DFT results

Q: What does r2SCAN meta-GGA give for the 189Os nuclear gamma resonance (NGR) spectrum of cubic Laves phase LaOs2?
A: The δ(Os) relative to the ¹⁸⁹Ir source is -1.42 mm/s.

Task: estimate the r2SCAN meta-GGA result for the 189Os Mössbauer spectrum of CeOs2 in Fd-3m.
Answer: δ(Os) relative to the ¹⁸⁹Ir source -1.49 mm/s